formula & system & theory & remark & log10 uptake rate on Mo(110) minus log10 uptake rate on SiO$_2$ at 250 °C \\
\hline
bare Mo(110) surface relative to amorphous SiO$_2$ with 4.1 OH nm⁻² & initial uptake of MoOCl4 after the inhibitor butanal (100 Pa; a full layer wherever it stays), p$_{precursor}$ = 10 Pa & transition-state theory on r²SCAN+rVV10 (no better than guessing on published processes) & this method missed its lab check on sticking probabilities; first steps on ideal surfaces, not a film's selectivity; one patch of a glass that a learned potential made; the slab has a lower form; this approach missed its lab check on selectivity; uptake on Mo(110) is rough & 1.2 \\